PBEsol predicts that Nb₇Ge (space group Pm3̄, cubic) has a polycrystalline Poisson's ratio ν (Hill average) of 0.329, a longitudinal sound speed in the polycrystalline material of 5.667 km s⁻¹, a transverse acoustic velocity vT in polycrystalline form of 2.863 km s⁻¹ and a Debye temperature ΘD from the average sound velocity of 369.7 K.
r2SCAN predicts that Ni₂CoMgB (space group P4/mmm, tetragonal) has a c44 of 74.21 GPa, a polycrystalline Poisson's ratio ν (Hill average) of 0.281, a longitudinal sound speed in the polycrystalline material of 6.767 km s⁻¹, a transverse acoustic velocity vT in polycrystalline form of 3.732 km s⁻¹ and a Debye temperature ΘD from the average sound velocity of 556.2 K.
EV93 gives AgLi₂F₃ (space group P3̄m1, trigonal) (at 6 GPa) an effective mass of electrons of 1.22 m_e.
WC predicts that Ge₃SSeTe (space group Cm, monoclinic) has a formation energy from the elements of -0.24 eV atom⁻¹.
MACE-MPA-0 (machine-learned potential) predicts that Fe₈V (space group I4/mmm, tetragonal) ((001) in-plane biaxial strain of -1.5%) has an energy relative to the unstrained structure of 4.299 meV atom⁻¹ and an average in-plane stress (tensile positive) of -3.762 GPa.
HISS+SOC predicts that WAs (space group I41md) has a theoretical band gap Eg of 0.00 eV.
PBEsol+SOC predicts that IrU₂C₂ (space group I4/mmm, tetragonal) has a net magnetic moment μ of 0.18 Bohr magnetons per atom.
PBEsol gives Pt₈La₂P (space group Amm2, orthorhombic) (uniaxial [100] strain of +2.4%, laterally clamped) a D(E) averaged from about 0.4 eV below to about 0.4 eV above EF of 0.469 states/eV per atom, an energy relative to the unstrained structure of 9.377 meV atom⁻¹ and a uniaxial stress (tension positive) of 6.714 GPa.
PBEsol predicts that Cu₃CaSi₂ (space group P6/mmm, hexagonal) has a c33 of 250.4 GPa, a c44 of 55.62 GPa, a polycrystalline Poisson's ratio ν (Hill average) of 0.275, a longitudinal sound speed in the polycrystalline material of 5.769 km s⁻¹, a transverse acoustic velocity vT in polycrystalline form of 3.215 km s⁻¹ and a Debye temperature ΘD from the average sound velocity of 433.9 K.
vdW-DF-cx predicts that Al₄OsLa (space group Pmma, orthorhombic) has a D(E) averaged from about 0.4 eV below to about 0.4 eV above EF of 0.415 states/eV per atom.
SCAN+rVV10 predicts that K2Ca2SbBi (space group P4mm) has a theoretical band gap Eg of 1.63 eV.
CAM-B3LYP gives Ho₂CN₂O₂ (space group P3̄m1, trigonal) (at 10 GPa) a theoretical band gap Eg of 8.07 eV.